Calculated properties

H-passivated Si(100)-2×1 surface made up of H–Si–Si–H dimers, band of the skeletal bend at CH bonded to two C and Ru (mixed with the antisymmetric Ru-C stretch of CH bonded to two C and Ru; the lower in wavenumber of 2 such; one mode per cell) at the reacting site after the step Si-H* + Ru(EtCp)(dmpd) → Si-Ru(EtCp)* + Hdmpd (dmpd = 2,4-dimethylpentadienyl), slab model with a cell area of 1.2 nm²
functional: rev-vdW-DF2
remark: the product may have lower forms
harmonic normal-mode frequency: 552 cm^-1